Calculated properties

LiBiSiO₄ (space group #62), gap: HSE06, wavelength: 589, thickness: 500 by r2SCAN with spin-orbit coupling, by independent particles and with the shift to HSE06's gap → spread of the onset of absorption between polarisations with spin-orbit coupling 0.00 eV, absorption coefficient at 589 nm with spin-orbit coupling 0 per μm, limiting solar efficiency of a film 500 nm thick with spin-orbit coupling 0.0 %, electronic permittivity by independent particles with spin-orbit coupling 4.04, Abbe number with spin-orbit coupling 21.1
Cd2TeSe (space group P-4m2), gap: G0W0, wavelength: 589, thickness: 500 by r2SCAN with spin-orbit coupling, by independent particles and with the shift to G0W0's gap → spread of the onset of absorption between polarisations with spin-orbit coupling 0.06 eV, absorption coefficient at 589 nm with spin-orbit coupling 4.30 per μm, limiting solar efficiency of a film 500 nm thick with spin-orbit coupling 30.1 %, electronic permittivity by independent particles with spin-orbit coupling 6.53
TeSe2 (space group C2), gap: HSE06, wavelength: 589, thickness: 500 by r2SCAN with spin-orbit coupling, by independent particles and with the shift to HSE06's gap → spread of the onset of absorption between polarisations with spin-orbit coupling 0.30 eV, absorption coefficient at 589 nm with spin-orbit coupling 79.79 per μm, limiting solar efficiency of a film 500 nm thick with spin-orbit coupling 21.0 %, electronic permittivity by independent particles with spin-orbit coupling 24.93
2H-MoTe2 (space group P63/mmc), gap: HSE06, wavelength: 589, thickness: 500 by r2SCAN with spin-orbit coupling, by independent particles and with the shift to HSE06's gap → spread of the onset of absorption between polarisations with spin-orbit coupling 0.26 eV, absorption coefficient at 589 nm with spin-orbit coupling 33.31 per μm, limiting solar efficiency of a film 500 nm thick with spin-orbit coupling 25.3 %, electronic permittivity by independent particles with spin-orbit coupling 15.53
YAgTe2 (space group P-421m), gap: G0W0, wavelength: 589, thickness: 500 by r2SCAN with spin-orbit coupling, by independent particles and with the shift to G0W0's gap → spread of the onset of absorption between polarisations with spin-orbit coupling 0.40 eV, absorption coefficient at 589 nm with spin-orbit coupling 1.87 per μm, limiting solar efficiency of a film 500 nm thick with spin-orbit coupling 22.2 %, electronic permittivity by independent particles with spin-orbit coupling 8.77